Simulation summary

Crystal & Space group & System & Method & Remark & Result \\
\hline
AlBN2 & P-4m2 & - & LAK & - & cell volume per atom 8.1 Å^3/atom \\
MoPt2Ni & P4/mmm & - & RPA@PBEsol & doubtful: it includes the strain energy of another functional's geometry & formation energy from the elements -0.23 eV/atom \\
Ni7Al & I4/mmm, #139 & - & EAM (force field) & - & cell volume per atom 11.0 Å^3/atom \\
Mg2ScPt3 & P4/mmm & - & MACE-MPA-0 (machine-learned potential) & - & cell volume per atom 16.6 Å^3/atom \\
NbW4RuC6 & P-6m2, #187 & - & PET-OMat-S (machine-learned potential) & - & elastic constant C44 172.4 GPa; Poisson's ratio νH in the Hill approximation 0.250; longitudinal wave velocity of the polycrystalline aggregate 6.870 km s⁻¹; transverse sound velocity vt of the polycrystalline aggregate 3.966 km s⁻¹; θD^el 596.1 K \\
Pb6S2Te3Se & Amm2, #38 & - & hybrid DFT (HSE06) & - & calculated density 7.776 g/cc; mean distance to the closest neighbouring atom 2.988 Å; cell parameter a 6.309 Å; length of lattice vector b 6.308 Å; lattice constant c 18.99 Å; average distance from Se to its 6 nearest neighbors 3.180 Å \\
Ti2TaW5 & C2/m, #12 & - & DFT (PBEsol) & - & average distance from W to its 8 nearest neighbors 2.735 Å; average distance from Ta to its 8 nearest neighbors 2.727 Å \\
Fe2PbO4 & Fd-3m & - & PBEsol+U & not the ground state & cell volume per atom 12.8 Å^3/atom \\
HfSe2 & R-3m & on the lattice of TiSe2 & r2SCAN+rVV10 & without LO-TO splitting & highest phonon wavenumber at q = 0 (without LO–TO splitting) 247 cm-1 \\
PtTiTe3S & P3m1, #156 & on the lattice of PtPdTe3S & rVV10 & - & net magnetic moment μ 0.06 μB per atom \\
TaW2Mo & Immm, #71 & at 8 GPa & EAM (force field) & - & cell volume per atom 15.8 Å^3/atom \\
Sc2PbTiO6 & R3 & +1.2% biaxial strain in the (0001) plane & r2SCAN+rVV10 & - & calculated energy gap 2.73 eV \\